Simulation summary

Compound & Symmetry & Functional & Result \\
\hline
orthorhombic GaPt2Se5F & Pmm2 & r²SCAN+rVV10 & average volume per atom 20.9 Å³ per atom \\
BaLa3As3S & P3m1 & r²SCAN & volumetric mass density 5.51 g/cc; decomposition energy (negative if stable) 15 meV/atom; E_coh 5.15 eV atom⁻¹; DOS at the Fermi level 0.08 per eV per atom \\